DFT results

* Li4HfTi3Rh4Pb4 (space group P-43m): r2SCAN absorption edge at α = 10 μm⁻¹ 1.545 eV, reflectance at 589 nm 55.86 %, refractive index at a wavelength of 589 nm 5.064, k at 589 nm 3.019, refractive index at a wavelength of 193 nm 1.332, k at 193 nm 2.206
* Co2ZnSn4 (space group R-3m), (10-11) facet, d_slab = 7.2 Å: r2SCAN mean nearest-neighbor separation 2.537 Å, film thickness (nucleus to nucleus) 5.955 Å, shortest nearest-neighbor distance 2.425 Å
* half-Heusler HfPtPb (space group F-43m), (110) facet, d_slab = 11.3 Å: r2SCAN surface energy γ 1.62 J m⁻²
* Zr2CoGa (space group P21/m), molybdenum at the zirconium position (MoZr) (16-fold site), 1 of 16 replaced: rMS-RPBEl (remark: doubtful: the average over energy may be far from the value at the Fermi level itself, and can even change the other way) density of states N(E) averaged over approximately E_F ± 0.4 eV 0.804 states/eV per atom
* Cd5HgSe6 (space group Cm), iodine at the selenium position (ISe) (site 4 of 6), 1 of 18 replaced: PBEsol substitutional energy 0.58 eV
* PbCuAsF (space group P4/nmm): PBEsol+U density of states N(E) averaged over approximately E_F ± 0.4 eV 0.334 states/eV per atom
* Co2PtCu2Al3 (space group Pmm2): PBEsol calculated band gap 0.00 eV
* CdZn3Se2Te2 (space group Amm2), Bi substituting for Te (next to 2 Cd and 2 Zn), 1 in 8: PET-OMat-S (machine-learned potential) substitutional energy 1.91 eV
* gallium antimonide (GaSb) (space group I-4m2), (100) facet, d_slab = 13.6 Å: vdW-DF3-opt2 E_vac − E_F 4.54 eV; vs measured: GaSb (F-43m): work function = 4 eV (single crystal, (100) face, p-type)
* tetragonal tungsten(VI) oxide (space group P4/ncc), cobalt at the tungsten position (CoW), 1 of 8 replaced: r2SCAN substitutional energy 9.15 eV
* YNi2Zn4 (space group I4/mmm), (101) facet, d_slab = 11.7 Å: PBEsol E_vac − E_F 4.65 eV
* Co4Pt5 (space group I4/mmm), gold at the platinum position (AuPt) (next to 8 Co and 4 Pt), 1 of 15 replaced: SCAN+rVV10 density of states N(E) averaged over approximately E_F ± 0.4 eV 0.732 states/eV per atom, spin polarisation in the vicinity of the Fermi level -47.83 %, maximum atom-resolved spin moment 2.169 μ_B
* Y5InSe4 (space group I4/m), neutral Y vacancy (next to 1 In and 5 Se), 30-atom cell: r2SCAN density of states N(E) averaged over approximately E_F ± 0.4 eV 0.295 states/eV per atom
* NbFe (space group Pm-3m): HISS calculated band gap 0.00 eV
* La3RhPt2Sn3 (space group P-62m), (10-10) facet, d_slab = 19.7 Å: MS-PBEl E_vac − E_F 2.60 eV
* YCo2BGe, thin film exposing the (100) face, thickness ≈ 7 Å, indices referred to the ordered cell, Cu substituted for the outermost Co: r2SCAN density of states N(E) averaged over approximately E_F ± 0.2 eV 0.679 states/eV per atom
* Cu3Au-type PdCu3, (311) facet, d_slab = 4.4 Å: HISS calculated band gap 0.00 eV; vs measured: bulk PdCu3 (Fm-3m): band gap = 0 eV (a metal, no gap)
* Rb6Na2Au4BiSb3 (space group Cm): r2SCAN effective mass of electrons 0.34 m_e
* Sn2Si5 (space group C2/m), P substituting for Si (site 2 of 5), 1 in 30: r2SCAN+rVV10 substitutional energy 0.46 eV
* ZrNiB4 (space group Cmmm), (010) facet, d_slab = 9.1 Å: PET-OMat-S (machine-learned potential) surface energy γ 2.52 J m⁻²
* ScZr5N6 (space group C2/m), (010) facet, d_slab = 9.6 Å: LDA (remark: doubtful: it includes the strain energy of another functional's geometry) surface energy γ 3.23 J m⁻²
* CaCu4In (space group F-43m): LDA density of states N(E) averaged over approximately E_F ± 0.4 eV 0.422 states/eV per atom
* TlAlI4 (space group P21/c): DD-r2SCANH calculated largest energy gap near the Fermi level 5.489 eV, calculated energy separation between the highest filled and lowest empty states 5.489 eV
* In2Al3P5 (space group C2): PBEsol calculated largest energy gap near the Fermi level 1.566 eV, calculated energy separation between the highest filled and lowest empty states 1.566 eV
* platinum monosulfide (PtS) (space group P42/m), sodium at the platinum position (NaPt) (site 1 of 3), 1 of 16 replaced: r2SCAN substitutional energy 0.48 eV
* FeIr3Ga2 (space group P4/mmm): HSE06 density of states N(E) averaged over approximately E_F ± 0.2 eV 0.177 states/eV per atom, spin polarisation in the vicinity of the Fermi level -26.06 %, maximum atom-resolved spin moment 3.617 μ_B
* Zr6PdTe2 (space group P31m): PBEsol density of states N(E) averaged over approximately E_F ± 0.4 eV 0.727 states/eV per atom
* Pd3Cu5 (space group Cmmm): PET-OMAD-S (machine-learned potential) ΔE_f -0.10 eV/atom
* Ti2V2GeSi (space group P4mm): optB88-vdW density of states N(E) averaged over approximately E_F ± 0.4 eV 0.622 states/eV per atom
* Zr2InN (space group Cmcm), (001) surface, 4.6 Å film: HSE06 (remark: doubtful: it includes the strain energy of another functional's geometry) surface energy γ 1.29 J m⁻²
* InBi (space group P63mc), (11-20) surface, 9.5 Å film: WC conduction band minimum below the vacuum level 3.71 eV
* MgGa2Al2 (space group I4/mmm), neutral magnesium-on-aluminum antisite defect (MgAl), supercell of 45 atoms: HSE12s (remark: doubtful) density of states N(E) averaged over approximately E_F ± 0.4 eV 0.242 states/eV per atom